{"compound": "β-ZrF4(100) with one added ZrF4 unit", "system": "ligand transfer F* + B(CH3)3 → CH3* + BF(CH3)2, which hands CH3 to the added Zr atom (originally bonded to 6 F), 1.54 nm² surface cell", "method": "r2SCAN+rVV10", "net Bader charge on the reacting Zr atom at the saddle point [e]": 2.74, "net Bader charge on the reacting F atom at the saddle point [e]": -0.84, "net Bader charge on the reacting B atom at the saddle point [e]": 2.15, "net Bader charge on the reacting C atom at the saddle point [e]": -0.51}